According to DFT (r2SCAN), BaSr7Nb8O24 (Pm-3m) (remark: metallic, and in good metals electrons carry most of the heat) has a Pugh's ductility index (B/G) of 2.04, a P-wave velocity V_P of 7.05 km/s, a v_t of 3.84 km/s, a Debye sound velocity v_D of 4.28 km/s, a Debye temperature (Θ_D) of 539 K and a lower limit of lattice thermal conductivity of 1.5 W m⁻¹ K⁻¹.

At the DFT (r2SCAN) level, the 119Sn Mössbauer spectrum of SnNb(PO4)3 (R3c) shows a chemical isomer shift of tin relative to SnO2 or CaSnO3 of -0.46 mm/s, a Mössbauer quadrupole splitting of tin of -0.09 mm/s, a Sn-site V_zz of 1.05 ×10²¹ V/m² and a Sn quadrupolar asymmetry parameter η_Q of 0.00.

At the DFT (r2SCAN) level, Au2MnSn (P4/mmm) shows a DOS(E_F) (with SOC) of 0.30 per eV per atom.

At the DFT (r2SCAN) level, CsSbClF3 (I-42m) shows a bulk modulus B_0 of 16 GPa.

According to DFT (r2SCAN), Mg3Au2In3 (P-62m) has an interband imaginary permittivity ε″ at 0.5 eV of 144, an interband imaginary permittivity ε″ at 0.75 eV of 73, an interband imaginary permittivity ε″ at 1 eV of 56, an interband imaginary permittivity ε″ at 1.25 eV of 54, an interband imaginary permittivity ε″ at 1.5 eV of 42 and an interband imaginary permittivity ε″ at 2 eV of 16.

At the DFT (r2SCAN) level, As1 Ti1 Y1 (#129) shows an intraband plasma frequency of 3.32 eV, a root-mean-square Fermi velocity of 4.01 ×10⁵ m/s, a figure of merit ρ_0λ of 18.6 ×10⁻¹⁶ Ω m², a smallest intraband plasma frequency of 2.08 eV, a maximum Drude plasma frequency of 3.80 eV and a ρλ product along the best axis of 14.3 ×10⁻¹⁶ Ω m².

At the DFT (r2SCAN) level, Ca3 Hf3 N8 W1 (#166) shows a Ca-site V_zz of -3.16 ×10²¹ V/m², a Ca quadrupolar asymmetry parameter η_Q of 0.11, a Ca quadrupolar coupling constant C_Q (absolute value) of 3.12 MHz, a frequency of the uppermost Ca NQR line of 0.667 MHz, a Hf-site V_zz of 10.8 ×10²¹ V/m² and a Hf quadrupolar asymmetry parameter η_Q of 0.69.

At the DFT (r2SCAN) level, La2Rh4PtGe3 (P-4m2) shows a real permittivity ε′ at 633 nm of -3.5 and an imaginary part of the relative permittivity at 633 nm of 18.

According to DFT (r2SCAN), recoil-free γ-ray resonance absorption by antimony-121 in O6 Sb1 Ta1 Ti1 (#2) has a Sb isomer shift relative to InSb of -5.30 mm/s, an e²qQ for Sb of 15.65 mm/s, a Sb-site V_zz of -35.7 ×10²¹ V/m² and a Sb quadrupolar asymmetry parameter η_Q of 0.33.

According to DFT (r2SCAN), LaYMn4Si4 (P4/mmm) has an avg. Bader charge (La) of 1.45 e, an avg. Bader charge (Y) of 1.71 e, an avg. Bader charge (Mn) of 0.32 e and an avg. Bader charge (Si) of -1.12 e.

According to DFT (r2SCAN), B4 Ca2 Ni2 Rh3 (#69) has an interband imaginary permittivity ε″ at 3 eV of 9.0 and an interband imaginary permittivity ε″ at 5 eV of 7.7.

At the hybrid DFT (HSE06) level, F4 Li1 Np1 (#15) shows a calculated smallest direct gap of 4.03 eV.

At the r2SCAN+rVV10 level, RbTiSeS2 (P-1) shows a calculated energy band gap of 0.90 eV.

At the DFT (r2SCAN) level, Al4 Ge2 Mg2 Rh1 (#139) shows a minimum rhodium–aluminum bond distance d_min of 2.48 Å and a minimum magnesium–germanium bond distance d_min of 2.71 Å.

At the DFT (r2SCAN) level, Ga3 Rh1 Sr4 (#25) shows a single-crystal elastic constant C44 of 21.8 GPa, a single-crystal elastic constant C55 of 17.1 GPa and a single-crystal elastic constant C66 of 24.5 GPa.

According to DFT (r2SCAN), Cu1 Fe1 La2 N1 (#123) has an interband imaginary permittivity ε″ at 3 eV of 9.7 and an interband imaginary permittivity ε″ at 5 eV of 6.5.

At the r2SCAN+U level, Ba2 Fe1 O5 Y1 (#36) shows an Y-site V_zz of 8.11 ×10²¹ V/m², an Y quadrupolar asymmetry parameter η_Q of 0.56, a Fe-site V_zz of 5.95 ×10²¹ V/m² and a Fe quadrupolar asymmetry parameter η_Q of 0.39.

According to r2SCAN+U, Cs1 Fe2 O16 P5 (#7) has a mean Bader basin volume V_Bader of Cs of 37.6 Å3, a mean Bader basin volume V_Bader of Fe of 7.5 Å3, a mean Bader basin volume V_Bader of P of 2.8 Å3 and a mean Bader basin volume V_Bader of O of 16.1 Å3.

According to DFT (r2SCAN), Mn1 S8 Zr4 (#216) has a N(E_F) of 0.52 per eV per atom.

At the r2SCAN+rVV10 level, Ge2 La5 Sb2 (#64) shows a maximum ρλ over the transport axes of 48.1 ×10⁻¹⁶ Ω m² and a charge-current spin polarization P_j of 41 %.

At the DFT (r2SCAN) level, Na15Sn4 (I-43d) shows a Sn 5s contribution to N(E_F) in states per eV per Sn atom of 0.004 and a Sn 5p contribution to N(E_F) in states per eV per Sn atom of 2.47.

According to DFT (r2SCAN), LaPuO2Te (I4mm) has a magnitude of the Pu spin magnetic moment with spin-orbit coupling of 4.13 Bohr magnetons and a total spin moment (SOC included) of 4.84 μB per formula unit.

According to DFT (r2SCAN), colusite Cu13Ge3WS16 has an optical absorption per unit volume of a small spherical particle in water between 400 and 700 nm of 12 μm²/μm³ and an optical absorption per unit volume of a small spherical particle in water between 700 and 1350 nm of 2.0 μm²/μm³.

According to r2SCAN+rVV10, Bi1 La1 Y1 (#139) has a ΔE_f of -0.84 eV per atom.